| Compound | Symmetry | Theory | Result |
|---|---|---|---|
| Pb5MnSb2O11 | Cmcm, No. 63 | r2SCAN+U shifted to the HSE06 gap | a-axis refractive index at 589 nm 2.36; refractive index nb at 589 nm 2.41; c-axis refractive index at 589 nm 2.40 |
| Cs2RhBr2F4 | I4/mmm, No. 139 | r2SCAN+rVV10 shifted to the HSE06 gap | RI at 589 nm (polarization ⊥ c) 1.75; c-axis refractive index at 589 nm 2.37 |
| α-CoV2O6 | C2/m | r2SCAN+U shifted to the HSE06 gap | refractive index nb at 589 nm 2.42; RI (λ = 589 nm, ⊥ ab plane) 2.42; a-axis refractive index at 589 nm 2.71 |
| Sc2Ti2O5Se2 | I4/mmm, No. 139 | r2SCAN shifted to the HSE06 gap | RI at 589 nm (polarization ⊥ c) 2.91; c-axis refractive index at 589 nm 2.84 |
| KUWO6 | Imma, No. 74 | r2SCAN+U shifted to the HSE06 gap | a-axis refractive index at 589 nm 2.08; refractive index nb at 589 nm 2.11; c-axis refractive index at 589 nm 2.11 |
| HgCr2O7 | P32, No. 145 | r2SCAN+rVV10 shifted to the HSE06 gap | RI at 589 nm (polarization ⊥ c) 2.40; c-axis refractive index at 589 nm 2.36 |
| KU2(PO4)3 | R-3c | r2SCAN+U shifted to the HSE06 gap | RI at 589 nm (polarization ⊥ c) 1.64; c-axis refractive index at 589 nm 1.66 |
| NaCaNpCl6 | P-31c, No. 163 | r2SCAN+rVV10 shifted to the HSE06 gap | RI at 589 nm (polarization ⊥ c) 1.72; c-axis refractive index at 589 nm 1.66 |
| Fr2PdPo2 | Immm, No. 71 | r2SCAN shifted to the HSE06 gap + spin-orbit coupling | a-axis refractive index at 589 nm 2.55; refractive index nb at 589 nm 2.63; c-axis refractive index at 589 nm 2.46 |
| Rb2LiPbF6 | R-3m, No. 166 | r2SCAN shifted to the HSE06 gap | RI at 589 nm (polarization ⊥ c) 1.53; c-axis refractive index at 589 nm 1.55 |
| Rb3Ac3PaSe8 | R-3m, No. 166 | r2SCAN+rVV10 shifted to the HSE06 gap | RI at 589 nm (polarization ⊥ c) 2.20; c-axis refractive index at 589 nm 2.06 |
| Ag3NbI2F6 | C2/m, No. 12 | r2SCAN shifted to the HSE06 gap | n(589 nm) at 38° from the a axis 1.89; refractive index nb at 589 nm 1.95; refractive index at 589 nm at 40° to the c axis 2.02 |
| C11H11ClN2O6S | P-1, No. 2 | r2SCAN+rVV10 shifted to the HSE06 gap | refractive index at 589 nm at 49° to the c axis 1.72; 589 nm refractive index along an indicatrix axis inclined at 43° to b 1.75; refractive index at 589 nm at 41° to the c axis 1.96 |
| La3BiO4Cl4 | Amm2 | r2SCAN shifted to the HSE06 gap + spin-orbit coupling | a-axis refractive index at 589 nm 2.15; refractive index nb at 589 nm 2.14; c-axis refractive index at 589 nm 2.07 |
| LiSrPuO5 | C2/c, No. 15 | r2SCAN shifted to the HSE06 gap | refractive index nb at 589 nm 2.15; n(589 nm) at 10° from the a axis 2.16; index of refraction at 589 nm almost perpendicular to the ab-plane 2.18 |
| C11H13Cl2N3O8 | P21, No. 4 | r2SCAN+rVV10 shifted to the HSE06 gap | refractive index nb at 589 nm 1.66; n(589 nm) at 38° from the a axis 1.73; refractive index at 589 nm at 22° to the c axis 1.82 |
| Sr2ZnSnSe5 | Cmc21 | r2SCAN+rVV10 shifted to the HSE06 gap | a-axis refractive index at 589 nm 3.18; refractive index nb at 589 nm 2.98; c-axis refractive index at 589 nm 2.97 |
| potassium lutetium double phosphate | P21/m, No. 11 | r2SCAN shifted to the HSE06 gap | n(589 nm) at 9° from the a axis 1.63; refractive index nb at 589 nm 1.63; index of refraction at 589 nm almost perpendicular to the ab-plane 1.64 |
| NaPdPtO4 | Imma, No. 74 | r2SCAN shifted to the HSE06 gap | a-axis refractive index at 589 nm 2.73; refractive index nb at 589 nm 2.76; c-axis refractive index at 589 nm 3.21 |
| InAlCrF6 | C2 | r2SCAN+U shifted to the HSE06 gap | index of refraction at 589 nm almost perpendicular to the ab-plane 1.55; n(589 nm) at 9° from the a axis 1.57; refractive index nb at 589 nm 1.57 |
| Rb3Rh2O4 | Cmcm | r2SCAN shifted to the HSE06 gap | a-axis refractive index at 589 nm 2.08; refractive index nb at 589 nm 2.63; c-axis refractive index at 589 nm 1.54 |
| C11H13BrN2O2S2 | P-1, No. 2 | r2SCAN+rVV10 shifted to the HSE06 gap | n(589 nm) at 49° from the a axis 1.60; 589 nm refractive index along an indicatrix axis inclined at 9° to b 2.03; refractive index at 589 nm at 31° to the c axis 2.61 |
| Li2B2Se5 | C2/c, No. 15 | r2SCAN shifted to the HSE06 gap | n(589 nm) at 30° from the a axis 2.47; refractive index at 589 nm at 50° to the c axis 2.83; refractive index nb at 589 nm 2.87 |
| NaLiHg2Cl6 | R-3 | r2SCAN+rVV10 shifted to the HSE06 gap | RI at 589 nm (polarization ⊥ c) 2.00; c-axis refractive index at 589 nm 1.76 |
| BaNpTiO6 | P-31c | r2SCAN shifted to the HSE06 gap | RI at 589 nm (polarization ⊥ c) 2.15; c-axis refractive index at 589 nm 1.94 |
| CdSnF6 | R-3, No. 148 | r2SCAN shifted to the HSE06 gap | RI at 589 nm (polarization ⊥ c) 1.47; c-axis refractive index at 589 nm 1.48 |
| CsFe2AuBr8 | C2/m, No. 12 | r2SCAN+U+rVV10 shifted to the HSE06 gap | index of refraction at 589 nm almost perpendicular to the ab-plane 2.15; n(589 nm) at 3° from the a axis 2.28; refractive index nb at 589 nm 2.46 |
| C5H16Cl2MgO9P2 | P-1 | r2SCAN+rVV10 shifted to the HSE06 gap | 589 nm refractive index along an indicatrix axis inclined at 37° to b 1.56; refractive index at 589 nm at 28° to the c axis 1.59; n(589 nm) at 38° from the a axis 1.63 |
| BaErF5 | C2/c, No. 15 | r2SCAN shifted to the HSE06 gap | n(589 nm) at 37° from the a axis 1.54; refractive index at 589 nm at 40° to the c axis 1.56; refractive index nb at 589 nm 1.56 |
| TmVO3 | Pnma, No. 62 | r2SCAN+U shifted to the HSE06 gap | a-axis refractive index at 589 nm 2.22; refractive index nb at 589 nm 2.16; c-axis refractive index at 589 nm 2.14 |
| Ba5P2OS | Cmc21 | r2SCAN+rVV10 shifted to the HSE06 gap | a-axis refractive index at 589 nm 2.77; refractive index nb at 589 nm 3.02; c-axis refractive index at 589 nm 2.95 |
| Li2SrCeF8 | I-4 | r2SCAN shifted to the HSE06 gap | RI at 589 nm (polarization ⊥ c) 1.57; c-axis refractive index at 589 nm 1.60 |